First-principles data

r2SCAN meta-GGA run on monoclinic HfO2 (P21/c), interstitial H next to interstitial N, net spin 1 μB at charge +1 and 0 μB at charge 0, in a metastable form at charge 0 (remark: one charge is never the lowest (negative U); the host also self-traps holes; such barriers missed their lab check, and real ones can be far lower) finished: Marcus capture barrier (hole capture at charge 0) = 0.00 eV
r2SCAN meta-GGA run on low quartz (silica), carbon substitutional on silicon (C(Si)), spin state with total moment 1 μB for defect charge +1 and 0 μB for defect charge 0 (remark: one vibration describes it poorly; from an extrapolated curve; such barriers missed their lab check, and real ones can be far lower) finished: Marcus capture barrier (electron capture at charge +1) = 2.21 eV, classical capture barrier from the configuration-coordinate curves (hole capture at charge 0) = 0.77 eV, Marcus capture barrier (hole capture at charge 0) = 0.50 eV